First-principles data

| crystal | symmetry | experiment | functional | static k value |
|---|---|---|---|---|
| cubic caesium heptafluoroxenate (CsXeF₇) | P2₁3 | - | r²SCAN | 6.6 |
| monoclinic cesium trichlorochromate(II) (CsCrCl₃) | C2/c | - | r2SCAN+U+rVV10 and HSE06 | 6.4 |
| monoclinic ordered GeSe₀.₅S₁.₅ | Cm | - | r2SCAN and r2SCAN+rVV10 | 6.3 |
| triclinic C₆H₁₂MnO₁₄P₂ | P1̄ | - | r2SCAN+U+rVV10 and HSE06 | 4.9 |
| rhombohedral barium manganese oxide Ba₆Mn₅O₁₅ | R32 | - | r2SCAN+U and HSE06 | 16.7 |
| Y3AgO6 | P-1 | - | r²SCAN | 15.5 |
| monoclinic ordered Mg₀.₅Cd₀.₅Se | Cm | - | r2SCAN and r2SCAN+rVV10 | 8.0 |
| monoclinic calcium zinc bismuth arsenide Ca₂ZnBiAs | P2₁/m | - | r2SCAN and r2SCAN+rVV10 | 18.8 |
| triclinic BaSc₂(P₂O₇)₂ | P1̄ | - | r²SCAN | 8.3 |
| orthorhombic cesium manganese telluride Cs₂MnTe₂ | Ibam | - | r2SCAN+rVV10 and HSE06 | 7.0 |
| orthorhombic barium zinc manganese telluride BaZnMnTe₃ | Cmcm | - | r2SCAN+rVV10 and PBEsol+U | 18.3 |
| monoclinic zinc molybdenum oxide (ZnMoO₄) | C2/c | ZnMoO4 (P-1): static permittivity = 8.67 (ceramic, microwave frequency) | r2SCAN and r2SCAN+rVV10 | 15.2 |
| GaGeAsS | P3m1 | - | r2SCAN and r2SCAN+rVV10 | 10.0 |
| orthorhombic potassium metaarsenite (KAsO₂) | Pbcm | - | r²SCAN | 6.6 |
| orthorhombic barium tetraborate (BaB₄O₇) | Pmn2₁ | - | r²SCAN | 9.0 |
| monoclinic ordered Mg₀.₇₅Zn₀.₂₅O | Cm | - | r²SCAN | 6.4 |